Calculated properties

manganosite (MnO), (110) face, thickness t = 4.7 Å by PBE (remark: not the ground state) => density of states within about 0.2 eV of the Fermi energy 0.600 states/eV per atom, spin polarisation of the electronic states near the Fermi level 44.88 %, largest on-site spin moment 4.298 μB
ZrGa2(010) slab [Cmmm], thickness t = 13.0 Å by PBE => density of states within about 0.2 eV of the Fermi energy 0.350 states/eV per atom
TiRuSi, thin film exposing the (001) face, thickness: approx. 7 Å, indexing: ordered cell, substitution: Al for outermost Si by LDA => density of states within about 0.2 eV of the Fermi energy 0.849 states/eV per atom
Ta2TiC3 [C2/m], (100) surface, 19.8 Å film by optB88-vdW => density of states within about 0.2 eV of the Fermi energy 0.332 states/eV per atom
Bi, (11-20) film, about 9 Å thick by PBE (remark: doubtful) => density of states within about 0.2 eV of the Fermi energy 0.265 states/eV per atom
MgHgS2 [P4/mmm] by PBE => density of states within about 0.2 eV of the Fermi energy 0.220 states/eV per atom, mean carrier speed at the Fermi energy 5.277 10⁵ m/s
Ir, thin film exposing the (111) face, ~11 Å thick by RPBE => density of states within about 0.2 eV of the Fermi energy 1.171 states/eV per atom
β-MoNi4(110) slab, thickness t = 12.2 Å by WC => density of states within about 0.2 eV of the Fermi energy 1.162 states/eV per atom
CePd2Ga2 [P4/nmm] by r2SCAN => density of states within about 0.2 eV of the Fermi energy 0.850 states/eV per atom, spin polarisation of the electronic states near the Fermi level 16.01 %, largest on-site spin moment 0.905 μB
fluorite-type NiSi2(111) slab, thickness t = 6.3 Å by WC => density of states within about 0.2 eV of the Fermi energy 0.459 states/eV per atom
B2S2Te [P-3m1] by LDA => density of states within about 0.2 eV of the Fermi energy 0.290 states/eV per atom
HgIn2, thin film exposing the (100) face, ~9 Å thick by LDA (remark: doubtful) => density of states within about 0.2 eV of the Fermi energy 0.434 states/eV per atom
NbSTe [R3m], sheet, 2 layers by LDA (VWN) (remark: doubtful: the k-mesh, or the interpolation on it, may be too coarse) => density of states within about 0.2 eV of the Fermi energy 1.089 states/eV per atom
rammelsbergite (NiAs2) [Pnnm], (100) surface, 7.0 Å film by LDA (remark: doubtful) => density of states within about 0.2 eV of the Fermi energy 0.520 states/eV per atom
WMoSi4 [C2/m] by PBE => density of states within about 0.2 eV of the Fermi energy 0.082 states/eV per atom
α-Zr [P63/mmc] by LDA => density of states within about 0.2 eV of the Fermi energy 1.023 states/eV per atom, mean carrier speed at the Fermi energy 3.397 10⁵ m/s
ThGeTe(100) slab [I4/mmm], thickness t = 8.3 Å by r2SCAN (remark: doubtful) => density of states within about 0.2 eV of the Fermi energy 0.217 states/eV per atom
C54 TiSi2(100) slab, thickness t = 3.6 Å by PBE => density of states within about 0.2 eV of the Fermi energy 0.661 states/eV per atom
FeCoPd2(110) slab [Pmmm], thickness t = 6.6 Å by PBE => density of states within about 0.2 eV of the Fermi energy 0.993 states/eV per atom, spin polarisation of the electronic states near the Fermi level -77.64 %, largest on-site spin moment 3.155 μB
LiAg2Ga(110) slab [Fm-3m], thickness t = 8.8 Å by PBEsol (remark: doubtful) => density of states within about 0.2 eV of the Fermi energy 0.253 states/eV per atom
Cu2Al3(10-10) slab [P-3m1], thickness t = 14.4 Å by PBE+D3(BJ) (remark: doubtful: the k-mesh, or the interpolation on it, may be too coarse) => density of states within about 0.2 eV of the Fermi energy 0.331 states/eV per atom
H-phase Ti2AlC by PBEsol => density of states within about 0.2 eV of the Fermi energy 0.335 states/eV per atom
rock-salt TaC [Fm-3m] by PBE => density of states within about 0.2 eV of the Fermi energy 0.313 states/eV per atom, mean carrier speed at the Fermi energy 9.612 10⁵ m/s
Sc3In, thin film exposing the (111) face, t ≈ 8 Å, outermost In atoms replaced with Cd by PBE => density of states within about 0.2 eV of the Fermi energy 1.650 states/eV per atom
CuAl3(10-10) slab [P-3m1], thickness t = 4.8 Å by WC (remark: doubtful) => density of states within about 0.2 eV of the Fermi energy 0.210 states/eV per atom
ZrWC2(11-20) slab [P-6m2], thickness t = 7.6 Å by AM05 => density of states within about 0.2 eV of the Fermi energy 0.489 states/eV per atom
L12-ordered Au3Cu(111) slab, thickness t = 4.6 Å by PBEsol => density of states within about 0.2 eV of the Fermi energy 0.316 states/eV per atom
AuCdSn2, (10-10) film, about 12 Å thick (on the ordered crystal's own axes), with Sb for the outermost Sn by PW91 (remark: doubtful) => density of states within about 0.2 eV of the Fermi energy 0.430 states/eV per atom
Nb3Mo4(001) slab [C2/m], thickness t = 7.1 Å by PBE => density of states within about 0.2 eV of the Fermi energy 1.052 states/eV per atom
V2WTi [Fm-3m], (110) surface, 6.5 Å film by PBEsol => density of states within about 0.2 eV of the Fermi energy 1.577 states/eV per atom
half-Heusler MgCuBi(110) slab, thickness t = 9.0 Å by PBE+D3(BJ) => density of states within about 0.2 eV of the Fermi energy 0.204 states/eV per atom
NbMo [Cmmm] by PBEsol => density of states within about 0.2 eV of the Fermi energy 0.603 states/eV per atom, mean carrier speed at the Fermi energy 7.928 10⁵ m/s